| Crystal | Space group | Case | Method | Remark | Total magnetic moment per atom [μ_B/atom] |
|---|---|---|---|---|---|
| Ruddlesden-Popper Ba2RuO4 | - | (001)-oriented surface, thickness t = 20.4 Å | PBE | - | 0.23 |
| CrS2 | I-42d | - | vdW-DF-cx | - | 0.67 |
| Ni | - | (111)-oriented surface, thickness t = 10.2 Å | PBE | - | 0.64 |
| TiAu2 | - | (001) film, about 13 Å thick, with Pd for the outermost Au | PBEsol | doubtful | 0.08 |